Computed values

- amorphous InGaZnO4 of low density (4.75 g/cm³), O atom (bonded to 1 In, 1 Ga and 1 Zn at 1.80 to 2.11 Å), defect-free, quenched sample 2: r2SCAN with semicore states (remark: such values missed their lab check; a learned potential made the glass; the sign means little, as η is near 1) nuclear quadrupole coupling constant C_Q of ¹⁷O 4.18 MHz